Simulation summary

An O atom (neighbours Ga at 1.86 Å (which has 4 O), Ga at 1.87 Å (4 O), In at 2.23 Å (5 O)) in amorphous InGaZnO4 of low density (5.24 g/cm³) (defect-free, quenched sample 3, 1 eV broadening, energy scale calibrated to ZnO's measured peak) was studied in r2SCAN with a full core hole (remark: not checked against measurements; a learned potential made the glass), where its O K-edge XANES peak height (absolute cross section, peak 1 of 2) equals 1.13 Mb and its peak absorption cross section at the oxygen K edge (2nd peak out of 2) equals 1.22 Mb.